DFT results

Crystal & Space group & Theory & E_f [eV per atom] & experiment \\
\hline
HfC (hafnium(IV) carbide) & P63/mmc & DFT (r2SCAN) & -0.96 & HfC (B1, Fm-3m): formation enthalpy = -230.3 kJ/mol (298 K) \\
HfTaMoO6 & P42nm & r²SCAN+U+rVV10 & -3.09 & - \\
Ni2IrPd7 & P4/mmm & DFT (r2SCAN) & 0.01 & - \\
Y2ZrRu2Ag2 & I4/mmm & DFT (r2SCAN) & -0.42 & - \\
MgB2C2 & Cmce & DFT (r2SCAN) & -0.23 & - \\
KMg2V4Si8O24 & C2/m & DFT (r2SCAN) & -2.88 & - \\
AlGeTaO6 & P42nm & r²SCAN+rVV10 & -2.77 & - \\
CsSc4Ir12Zn2Sn2 & P4/mmm & DFT (r2SCAN) & -0.54 & - \\
Hf2Zr4C4O3 & P21/m & DFT (PBEsol) & -1.78 & - \\
Cs11La13N2S23 & Pm & DFT (r2SCAN) & -2.11 & - \\
LiZr6Zn7 & R-3 & DFT (r2SCAN) & -0.28 & - \\
Al2S3 (dialuminum trisulfide) & C2/m & DFT (r2SCAN) & -1.22 & Al2S3 (P61): formation enthalpy = -724 kJ/mol (single crystal, 298 K) \\
PbTa7O19 & P2 & DFT (r2SCAN) & -2.90 & - \\
AlHfTe & P4/nmm & DFT (r2SCAN) & -0.54 & - \\
ThRu2Si2 & Fddd & DFT (r2SCAN) & -0.87 & - \\
Mg16Ge16AsN31 & P1 & DFT (r2SCAN) & -0.68 & - \\
Ba3Hf3O6(BO3)2 & P-62m & DFT (r2SCAN) & -3.43 & - \\
HoSeCl & Pmmn & rev-vdW-DF2 & -2.15 & - \\
CsKNaTlF6 & P-1 & HSEsol & -2.51 & - \\
Ac2TiO5 & P21/c & DFT (r2SCAN) & -3.63 & - \\
Na3(CO3)F & R-3c & r²SCAN+rVV10 & -2.19 & - \\
Mg3WO6 & Ia-3 & DFT (r2SCAN) & -2.74 & - \\
Pt2GaGe & P21/c & DFT (r2SCAN) & -0.62 & - \\
Sn3(BO3)4 & R-3 & r²SCAN+rVV10 & -2.12 & - \\
SmYGe2 & Cmcm & DFT (r2SCAN) & -0.95 & - \\
Cr3Sb5O16 & C2/c & r²SCAN+U & -1.89 & - \\
LaPb7 & Fm-3m & DFT (r2SCAN) & -0.24 & - \\
Y2Mg11Si & P4/nmm & DFT (PBEsol) & -0.10 & - \\
Sc3CoGa2 & P4/mmm & DFT (r2SCAN) & -0.57 & - \\
WIrAl & F-43m & DFT (r2SCAN) & -0.40 & - \\
La16Ni7CrO24F16 & P-1 & r²SCAN+U & -3.39 & - \\
ScCrO4Cl & P-1 & DFT (r2SCAN) & -2.39 & - \\